r²SCAN predicts that AsBiOZn (#166) has a computed Eg^dir of 1.099 eV.

WC predicts that Sc2GaAl (Fm-3m) (remark: doubtful) has a Fermi-surface average of vF of 3.533 10⁵ m/s.

HSE06 predicts that BNiRh2Ti (#123) has an electronic density of states near the Fermi level (within about 0.2 eV) of 0.149 states/eV per atom, a DOS spin polarization near EF of 78.05 %, an arithmetic mean of the Voigt and Reuss shear moduli of 77.97 GPa, a VRH-averaged elastic modulus E of 207.3 GPa, a C11 of 333.8 GPa and a C12 of 160.4 GPa.

r²SCAN gives B2Y (#63) a mass density of 4.364 g/cm^3, an average nearest-neighbor distance ⟨dNN⟩ of 1.926 Å, a cell length a of 5.262 Å, a lattice parameter b of 5.317 Å, a lattice parameter c of 6.013 Å and an average first-shell bond length around the B site of 1.614 Å. Measurements on B2Y (AlB2 type, P6/mmm) find a density of 5.05 g/cm³ (calculated from the unit cell).

evGW0@r²SCAN gives fluorite-type Cl2Sr (#225) (-2.4% uniaxial strain along [110], other dimensions held) a computed Eg^dir of 8.603 eV. As measured, unstrained Cl2Sr (Fm-3m) has a band gap of 7.5 eV.

GGA-PBEsol predicts that Cl2HfTe (#160) has a lowest optical phonon frequency at Γ (imaginary shown as negative) of 101.1 cm⁻¹, an average high-frequency dielectric constant of 12.20 and an orientationally averaged refractive index in the long-wavelength limit of 3.493.

AK13 predicts that BeNNa (#194) (remark: doubtful) has a hole conductivity effective mass (directional harmonic mean) of 0.873 m0.

r²SCAN+D4 predicts that InKO2 (#194) has a CBM effective mass of 0.33 m0.

PET-OMat-S+D3(BJ) (machine-learned potential) gives AlSiS3 (P-31m) (remark: without LO-TO splitting) a highest Γ-point phonon frequency of 616 cm⁻¹.

r²SCAN gives AgAlCo2 (#156) (remark: without LO-TO splitting) a highest Γ-point phonon frequency of 327 cm⁻¹.

GGA-PBEsol gives Rb2NaCaF6 (Fm-3m) (remark: doubtful: the average over energy may be far from the value at the Fermi level itself, and can even change the other way) an electronic density of states near the Fermi level (within about 0.2 eV) of 2.046 states/eV per atom.

r²SCAN gives BaCu2LaZn2 (#164) a volume per atom of 23.9 A^3/atom.

HSEsol gives Ag2ScY3 (#123) a computed band gap Eg of 0.00 eV.

SevenNet-0 (machine-learned potential) gives BRu6Ti2 (#225) a lowest optical phonon frequency at Γ (imaginary shown as negative) of 64.22 cm⁻¹.

GGA-PBEsol gives AlIr2MnY (#119) (remark: not the ground state) a polycrystalline transverse sound velocity of 1.783 km s⁻¹ and a Debye temperature from elastic constants of 231.7 K.

HISS gives GaZnZr4 (#97) an electronic density of states near the Fermi level (within about 0.2 eV) of 0.622 states/eV per atom.